First-principles data

Crystal & Symmetry & Method & Result \\
\hline
Ti2Pd3In & P-3m1 & r²SCAN & mean Bader atomic volume of titanium 10.2 Å^3; mean Bader atomic volume of palladium 20.0 Å^3; mean Bader atomic volume of indium 17.3 Å^3 \\
Sr2Ca & I4/mmm, tetragonal & r²SCAN & mean Bader atomic volume of strontium 45.1 Å^3; mean Bader atomic volume of calcium 66.1 Å^3 \\
C16H11ClN2OS2 & P-1, triclinic & r²SCAN+rVV10 & mean Bader atomic volume of carbon 10.3 Å^3; mean Bader atomic volume of hydrogen 6.3 Å^3; mean Bader atomic volume of oxygen 17.2 Å^3; mean Bader atomic volume of nitrogen 15.1 Å^3; mean Bader atomic volume of sulfur 25.1 Å^3; mean Bader atomic volume of chlorine 31.3 Å^3 \\
Na2Ge3P3 & C2/m, monoclinic & r²SCAN & mean Bader atomic volume of sodium 10.4 Å^3; mean Bader atomic volume of germanium 21.6 Å^3; mean Bader atomic volume of phosphorus 31.7 Å^3 \\
BaPd3Ag9 & C2/m, monoclinic & r²SCAN & mean Bader atomic volume of barium 24.6 Å^3; mean Bader atomic volume of palladium 18.2 Å^3; mean Bader atomic volume of silver 18.6 Å^3 \\
YCu5S4 & Immm, orthorhombic & r²SCAN & mean Bader atomic volume of yttrium 13.6 Å^3; mean Bader atomic volume of copper 13.2 Å^3; mean Bader atomic volume of sulfur 21.1 Å^3 \\
NbPd6Cu5 & Cmmm & r²SCAN & mean Bader atomic volume of niobium 12.3 Å^3; mean Bader atomic volume of palladium 15.9 Å^3; mean Bader atomic volume of copper 11.4 Å^3 \\
Na6VF12 & P-1 & r²SCAN & mean Bader atomic volume of sodium 8.5 Å^3; mean Bader atomic volume of vanadium 5.7 Å^3; mean Bader atomic volume of fluorine 16.2 Å^3 \\
La2P4O13 & C2221 & r²SCAN & mean Bader atomic volume of lanthanum 19.0 Å^3; mean Bader atomic volume of phosphorus 2.9 Å^3; mean Bader atomic volume of oxygen 17.8 Å^3 \\
C4H7AsO2S2 & Fdd2, orthorhombic & r²SCAN+rVV10 & mean Bader atomic volume of carbon 7.4 Å^3; mean Bader atomic volume of hydrogen 5.3 Å^3; mean Bader atomic volume of arsenic 18.9 Å^3; mean Bader atomic volume of oxygen 14.1 Å^3; mean Bader atomic volume of sulfur 26.4 Å^3 \\
C7H5CuN4S & P21/c, monoclinic & r²SCAN+rVV10 & mean Bader atomic volume of copper 13.5 Å^3; mean Bader atomic volume of carbon 10.9 Å^3; mean Bader atomic volume of nitrogen 11.5 Å^3; mean Bader atomic volume of hydrogen 6.8 Å^3; mean Bader atomic volume of sulfur 24.7 Å^3 \\
InGeTaS5 & P-1, triclinic & r²SCAN & mean Bader atomic volume of indium 30.8 Å^3; mean Bader atomic volume of germanium 12.4 Å^3; mean Bader atomic volume of tantalum 12.1 Å^3; mean Bader atomic volume of sulfur 28.4 Å^3 \\
CaPd4ZnSb2 & R-3m, rhombohedral & r²SCAN & mean Bader atomic volume of calcium 14.5 Å^3; mean Bader atomic volume of palladium 20.0 Å^3; mean Bader atomic volume of zinc 11.1 Å^3; mean Bader atomic volume of antimony 23.8 Å^3 \\
RhSb & P63/mmc & r²SCAN & mean Bader atomic volume of rhodium 17.9 Å^3; mean Bader atomic volume of antimony 20.4 Å^3 \\
Sr2CuO2IBr & I4mm, tetragonal & r²SCAN+U+rVV10 & mean Bader atomic volume of strontium 17.0 Å^3; mean Bader atomic volume of copper 10.5 Å^3; mean Bader atomic volume of oxygen 12.8 Å^3; mean Bader atomic volume of iodine 43.5 Å^3; mean Bader atomic volume of bromine 34.8 Å^3 \\
Ce2OsN3 & Immm & r²SCAN & mean Bader atomic volume of cerium 16.6 Å^3; mean Bader atomic volume of osmium 16.1 Å^3; mean Bader atomic volume of nitrogen 11.7 Å^3 \\
SrMnN2 & Cmce, orthorhombic & r²SCAN & mean Bader atomic volume of strontium 17.3 Å^3; mean Bader atomic volume of manganese 9.5 Å^3; mean Bader atomic volume of nitrogen 15.2 Å^3 \\
LaRhSi2 & R-3m & r²SCAN & mean Bader atomic volume of lanthanum 22.4 Å^3; mean Bader atomic volume of rhodium 21.3 Å^3; mean Bader atomic volume of silicon 17.0 Å^3 \\
Cu2AuZn3 & Cmmm & r²SCAN & mean Bader atomic volume of copper 12.7 Å^3; mean Bader atomic volume of gold 19.7 Å^3; mean Bader atomic volume of zinc 12.1 Å^3 \\
Fe3Ni2Pt4 & C2/m, monoclinic & r²SCAN & mean Bader atomic volume of iron 10.0 Å^3; mean Bader atomic volume of nickel 10.7 Å^3; mean Bader atomic volume of platinum 17.3 Å^3 \\
La2MgPd3Ge4 & P-4m2, tetragonal & r²SCAN & mean Bader atomic volume of lanthanum 22.2 Å^3; mean Bader atomic volume of magnesium 6.3 Å^3; mean Bader atomic volume of palladium 21.6 Å^3; mean Bader atomic volume of germanium 21.3 Å^3 \\
Ca2Ag3Cl8 & C2/m, monoclinic & r²SCAN+rVV10 & mean Bader atomic volume of silver 18.4 Å^3; mean Bader atomic volume of calcium 13.1 Å^3; mean Bader atomic volume of chlorine 30.4 Å^3 \\
Rh4AuZn5 & P4/mmm, tetragonal & r²SCAN & mean Bader atomic volume of rhodium 16.3 Å^3; mean Bader atomic volume of gold 19.1 Å^3; mean Bader atomic volume of zinc 10.6 Å^3 \\
Co2NiP & I-4, tetragonal & r²SCAN & mean Bader atomic volume of cobalt 10.1 Å^3; mean Bader atomic volume of nickel 10.4 Å^3; mean Bader atomic volume of phosphorus 12.2 Å^3 \\